Calculated properties

Compound  Case  Method  Remark  Shortest Ni-Si bond distance [Å]  Maximum Ni–Si bond length [Å]  Ni(surface)-C(adsorbate) bond distance [Å]
bare NiSi(010), in the setting Pnma, whose b is the shortest axis  surface Ni atom (bonded to 4 Si, and to C of the adsorbate; 0.3 Å above the adsorbate-free surface's top heavy atom; one of 2 alike) beside intact adsorbed W(CO)6, coverage 0.89 per nm²  r2SCAN+rVV10  the thin slab distorts; the surface is metastable, as it has a lower form; a bond of the surface opens  2.32  2.47  1.88